crystal & system & method & remark & result \\
\hline
InGaZnO$_4$ in non-crystalline form & reaction Zn-O + NH3 → Zn-NH2 + H-O of one molecule with one Zn-O bond, Zn–O scission at a site chosen as representative, 1.97 Å bond, target Zn bound to 5 O, leaving-group O shared by 1 Zn and 3 In at 92°, 115° and 139° to the cleaved bond & r2SCAN+rVV10 & barely checked against measurements; a learned potential made the glass; other bonds change too; probably about 0.2 eV too low, to judge by coupled cluster on molecules; the search is unsure in glasses with a metal; the attacked bond doesn't fully break & transition state energy E$_{TS}$ (referenced to the free gas and pristine glass) 1.72 eV \\
WO$_3$ in non-crystalline form & reaction W-O + HBr → W-Br + H-O of one molecule with one W-O bond, a single typical 1.91 Å bond between the attacked W (bound to 5 O) and the leaving O (bound to 2 W, bond angle 108°) & PBE0-D3(BJ) on r2SCAN+rVV10 geometries & barely checked against measurements; a learned potential made the glass; its cells are open ones, with large voids; probably about 0.2 eV too low, to judge by coupled cluster on molecules; the search is unsure in glasses with a metal; the attacked bond doesn't fully break & transition state energy E$_{TS}$ (referenced to the free gas and pristine glass) 0.35 eV; barrier to reaction from the molecule's energetically most favourable state beside the bond 0.84 eV \\
glassy SiO$_2$ of low density & reaction Si-O + H2 → Si-H + H-O of one molecule with one Si-O bond, one site chosen for a low-lying TS, d(Si–O) = 1.63 Å, ∠Si–O–Si = 125°, 4 O on the attacked Si, 2 Si on the leaving O & r2SCAN on r2SCAN+rVV10 geometries & barely checked against measurements; the glass is a bond-switching model; probably about 0.2 eV too low, to judge by coupled cluster on molecules & transition state energy E$_{TS}$ (referenced to the free gas and pristine glass) 2.06 eV; barrier to reaction from the molecule's energetically most favourable state beside the bond 2.09 eV \\
silicon-rich hydrogenated amorphous silicon nitride (SiN:H) with 13% H (modelled as Si52N56H16) & reaction Si-H + HBr → Si-Br + H2 of one molecule with one Si-H bond, at one 1.48 Å bond picked as typical, with the attacked Si bonded to 1 H, 2 N and 1 Si, and the leaving H to 1 Si & PBE0-D3(BJ) on r2SCAN+rVV10 geometries & barely checked against measurements; the glass is a bond-switching model; probably about 0.2 eV too low, to judge by coupled cluster on molecules; the highest of 3 saddles; a higher saddle may lie on the way & transition state energy E$_{TS}$ (referenced to the free gas and pristine glass) 1.41 eV \\
SrTiO$_3$ in non-crystalline form & reaction Sr-O + NH3 → Sr-NH2 + H-O of one molecule with one Sr-O bond, arithmetic mean across 3 typical bonds & PBE0-D3(BJ) on r2SCAN+rVV10 geometries & barely checked against measurements; a learned potential made the glass; probably about 0.2 eV too low, to judge by coupled cluster on molecules; the search is unsure in glasses with a metal; at some sites the attacked bond doesn't fully break & transition state energy E$_{TS}$ (referenced to the free gas and pristine glass) 1.60 eV \\
Hf$_2$Si$_2$O$_5$N$_2$ in non-crystalline form & reaction Si-N + HBr → Si-Br + H-N of one molecule with one Si-N bond, at one 1.75 Å bond picked for a low transition state and as typical, with the attacked Si bonded to 2 O and 2 N, and the leaving N to 3 Si at angles of 110° and 120° to the bond & PBE0-D3(BJ) on r2SCAN+rVV10 geometries & barely checked against measurements; a learned potential made the glass; other bonds change too; probably about 0.2 eV too low, to judge by coupled cluster on molecules; the search is unsure in glasses with a metal; the attacked bond doesn't fully break; a higher saddle may lie on the way & transition state energy E$_{TS}$ (referenced to the free gas and pristine glass) 1.69 eV \\
amorphous Na2Si2O5 & reaction Na-O + NH3 → Na-NH2 + H-O of one molecule with one Na-O bond, lowest found in a search over such bonds & PBE0-D3(BJ) on r2SCAN+rVV10 geometries & barely checked against measurements; a learned potential made the glass; probably about 0.2 eV too low, to judge by coupled cluster on molecules; the search is unsure in glasses with a metal; includes a lasting rearrangement of the glass & transition state energy E$_{TS}$ (referenced to the free gas and pristine glass) 0.39 eV \\
a-SiCN:H (21 at.% H, Si$_{46}$N$_{32}$C$_{26}$H$_{28}$) & reaction Si-C + H2 → Si-H + H-C of one molecule with one Si-C bond, attack on Si bonded to 2 N and 2 C, cleaving one typical 1.91 Å bond to C that carries 1 H and 3 Si, at 97°, 112° and 127° to that bond & PBE0-D3(BJ) on r2SCAN+rVV10 geometries & barely checked against measurements; the glass is a bond-switching model; other bonds change too; this glass's gap and easiest reactions may be those of defects; probably about 0.2 eV too low, to judge by coupled cluster on molecules & transition state energy E$_{TS}$ (referenced to the free gas and pristine glass) 2.60 eV; barrier to reaction from the molecule's energetically most favourable state beside the bond 2.73 eV \\
As$_2$Se$_3$ in non-crystalline form & reaction Se-Se + HCl → Se-Cl + H-Se of one molecule with one Se-Se bond, scissile homonuclear Se–Se bond of 2.36 Å, picked for low TS energy, attacked Se bound to 1 Se and 1 As, leaving Se bound to 1 Se and 1 As at an angle of 99° to the bond & rev-vdW-DF2 on r2SCAN+rVV10 geometries & barely checked against measurements; a learned potential made the glass; other bonds change too; probably about 0.2 eV too low, to judge by coupled cluster on molecules; the highest of 2 saddles; a higher saddle may lie on the way & transition state energy E$_{TS}$ (referenced to the free gas and pristine glass) 0.64 eV; barrier to reaction from the molecule's energetically most favourable state beside the bond 0.46 eV \\
hydrogen-covered silicon (001)-2×1 surface containing rebonded SB steps & reaction SiH3(g) + H* → SiH4(g) (abstraction by a radical) at a surface Si atom that is rebonded to a step, in-plane supercell area 4.73 nm² & HSE06-D3(BJ)//r2SCAN+rVV10 & r2SCAN+rVV10 missed its lab check on barriers; a barrierless path may exist & apparent activation energy (TS relative to the separated reactants) -0.23 eV; E$_b$,rev referenced to the adsorbed products 0.66 eV \\
borosilicate glass with an atomic ratio B:Si = 4:15 (modeled as Si$_{30}$B$_8$O$_{72}$) & reaction Si-O + H2 → Si-H + H-O of one molecule with one Si-O bond, for a single site chosen for its low-energy transition state, bond length 1.62 Å, the Si under attack bound to 4 O and the departing O to 1 B and 1 Si at 136° to that bond & r2SCAN+rVV10 & barely checked against measurements; the glass is a bond-switching model; probably about 0.2 eV too low, to judge by coupled cluster on molecules & transition state energy E$_{TS}$ (referenced to the free gas and pristine glass) 2.28 eV; barrier to reaction from the molecule's energetically most favourable state beside the bond 2.40 eV \\
amorphous Si$_{40}$O$_{70}$ cell representing SiOₓ at x = 1.75 & reaction Si-Si + HCl → Si-Cl + H-Si of one molecule with one Si-Si bond, for cleavage of one 2.35 Å bond chosen for its low TS energy, with attack on Si bound to 3 O and 1 Si, the leaving-group Si joined to 3 O and 1 Si at 102°, 103° and 132° to the cleaved bond & PBE0-D3(BJ) on r2SCAN+rVV10 geometries & barely checked against measurements; the glass is a bond-switching model; probably about 0.2 eV too low, to judge by coupled cluster on molecules; the highest of 2 saddles & transition state energy E$_{TS}$ (referenced to the free gas and pristine glass) 1.12 eV; barrier to reaction from the molecule's energetically most favourable state beside the bond 1.46 eV \\
amorphous SiOₓ with x = 1.5 (modelled as Si44O66) & reaction Si-O + HCl → Si-Cl + H-O of one molecule with one Si-O bond, mean over 2 typical bonds & r2SCAN on r2SCAN+rVV10 geometries & barely checked against measurements; the glass is a bond-switching model; probably about 0.2 eV too low, to judge by coupled cluster on molecules; at some sites the attacked bond doesn't fully break & transition state energy E$_{TS}$ (referenced to the free gas and pristine glass) 1.68 eV; barrier to reaction from the molecule's energetically most favourable state beside the bond 1.39 eV \\
Ta$_3$N$_5$ in non-crystalline form & reaction Ta-N + H2 → Ta-H + H-N of one molecule with one Ta-N bond, one site selected for a low-lying transition state and product, d(Ta–N) = 2.2 Å, ∠Ta–N–Ta = 94° and 172° involving this bond, attacked Ta with 6 N neighbors, leaving N with 3 Ta & r2SCAN on r2SCAN+rVV10 geometries & barely checked against measurements; a learned potential made the glass; probably about 0.2 eV too low, to judge by coupled cluster on molecules; the search is unsure in glasses with a metal; the attacked bond doesn't fully break & transition state energy E$_{TS}$ (referenced to the free gas and pristine glass) 0.84 eV; barrier to reaction from the molecule's energetically most favourable state beside the bond 0.25 eV \\
hydroxylated HfO$_2$($\bar{1}$11) of the monoclinic phase, with 2.3 terminal and 2.3 bridging OH groups per nm² & reaction O-H* + GeF4 → O-GeF3* + HF (first ligand exchange), A$_{cell}$ = 1.31 nm² & rev-vdW-DF2//r2SCAN+rVV10 & r2SCAN+rVV10 missed its lab check on barriers & ΔE‡ relative to separated reactants -1.59 eV; reverse activation barrier E$_a$,r with respect to the adsorbed products 0.60 eV \\
OH/NH-terminated β-Si$_3$N$_4$(0001) (6.0 OH/nm², 6.0 NH/nm²) & etch step (*N)2(*NH)Si(OH) + HF(g) + NH3(g) → (*N)2(*NH)SiF + H2O(g) + NH3(g) (HF replacing OH, with NH3 as the proton's relay), A$_{cell}$ = 1.50 nm² & HSE06-D3(BJ)//r2SCAN+rVV10 with a ωB97M-V cluster correction & r2SCAN+rVV10 missed its lab check on barriers; a higher saddle may lie on the way; a lower path may exist; the saddle covers only a later part of the step; the surface is metastable, as it has a lower form & E(TS) − E(separated reactants) 0.11 eV \\